DFT results

| Crystal | Space group | Case | Method | Result |
|---|---|---|---|---|
| (120) orthorhombic S$_2$Si surface | No. 72 | - | r2SCAN+rVV10 | surface energy per unit area 0.12 J m-2 |
| Cd$_3$Sb$_4$Sr$_3$ | No. 220 | - | r2SCANh | calculated minimum direct band gap 1.31 eV; D$_{calc}$ 6.04 g cm⁻³; decomposition energy (negative if stable) 133 meV atom⁻¹ |
| Tc5Si3 | I4/mcm | (321) surface | DFT-PBEsol | workfunction 4.67 eV |
| AlPS$_3$Zn$_3$ | No. 38 | - | DFT (r2SCAN) | ε$_∞$ (r2SCAN) 5.89 |